Calculated properties

ordered Ge0.5Si0.5O2 in Cmmm, no. 65 (ε_[010] = +1%, uniaxial) was studied in LDA, where its strain energy equals 1.175 meV atom⁻¹ and its uniaxial tensile stress (negative in compression) equals 5.113 GPa.
Within CHGNet 0.3.0 (machine-learned potential), ZrTaC2 in R-3m (+1.5% shear strain between [1-100] and [0001]) is found to have a strain energy of 0.617 meV atom⁻¹ and a σ_shear of 1.147 GPa.
TiRuO4 in P-421m (-0.5% biaxial strain in the (100) plane) was studied in MACE-MPA-0 (machine-learned potential), where its strain energy equals 0.288 meV atom⁻¹ and its mean in-plane normal stress in the tension-positive convention equals -0.856 GPa.
Ge2 Si3 Sn1 in P3m1, no. 156 (+3.6% (0001) biaxial strain, out-of-plane dimension fixed) was studied in PET-OMat-S (machine-learned potential), where its strain energy equals 27.87 meV atom⁻¹ and its mean in-plane normal stress in the tension-positive convention equals 4.734 GPa.
Ge2SbPO in Cm (-2.25% biaxial strain in the (100) plane) was studied in LDA, where its strain energy equals 9.179 meV atom⁻¹ and its mean in-plane normal stress in the tension-positive convention equals -3.270 GPa.
Ge2 N8 Si1 Sn3 in Pm, no. 6 (-2% isotropic strain within the (001) plane) was studied in PBEsol, where its strain energy equals 8.250 meV atom⁻¹ and its mean in-plane normal stress in the tension-positive convention equals -4.579 GPa.
Al1 Ga1 O3 in R32, no. 155 (+2% isotropic strain within the (0001) plane) was studied in PBEsol, where its strain energy equals 10.80 meV atom⁻¹ and its mean in-plane normal stress in the tension-positive convention equals 9.550 GPa.
Ca1 Co2 Mg9 in P6/mmm, no. 191 (ε_[1-100] = -0.8%, uniaxial) was studied in CHGNet 0.3.0 (machine-learned potential), where its strain energy equals 0.147 meV atom⁻¹ and its uniaxial tensile stress (negative in compression) equals -0.264 GPa.
2H-CuGaO2 in P63/mmc (+1.5% biaxial strain in the (0001) plane) was studied in PBE, where its strain energy equals 3.667 meV atom⁻¹ and its mean in-plane normal stress in the tension-positive convention equals 3.648 GPa.
Al3 S4 in Fd-3m, no. 227 (applied [001]–[110] shear of +3.38%) was studied in PET-MAD-S 1.6 (machine-learned potential), where its strain energy equals 2.955 meV atom⁻¹ and its σ_shear equals 1.524 GPa.
Within PBEsol, silicon(IV) oxide (SiO2) in C222_1, no. 20 (-4.5% isotropic strain within the (100) plane) is found to have a strain energy of 18.35 meV atom⁻¹ and a mean in-plane normal stress in the tension-positive convention of -4.141 GPa.
Cd5 Hg2 Se1 Te6 in Imm2, no. 44 (+3% (001) biaxial strain, out-of-plane dimension fixed) was studied in PBE, where its strain energy equals 14.07 meV atom⁻¹ and its mean in-plane normal stress in the tension-positive convention equals 1.993 GPa.
Al1 As1 In1 Sb1 in Pmm2, no. 25 (+1% isotropic strain within the (001) plane) was studied in PBEsol, where its strain energy equals 1.336 meV atom⁻¹ and its mean in-plane normal stress in the tension-positive convention equals 0.727 GPa.
Hf1 O8 Ti2 Zr1 in C222, no. 21 (-2% isotropic strain within the (100) plane) was studied in vdW-DF, where its strain energy equals 6.181 meV atom⁻¹ and its mean in-plane normal stress in the tension-positive convention equals -3.696 GPa.
Ag1 Ge1 N4 Sc2 in P-6m2, no. 187 (applied [0001]–[11-20] shear of +0.75%) was studied in PBE, where its strain energy equals 0.147 meV atom⁻¹ and its σ_shear equals 0.476 GPa.
rock-salt titanium(III) nitride (+1% isotropic strain within the (001) plane) was studied in MEAM (force field), where its strain energy equals 4.035 meV atom⁻¹ and its mean in-plane normal stress in the tension-positive convention equals 6.631 GPa.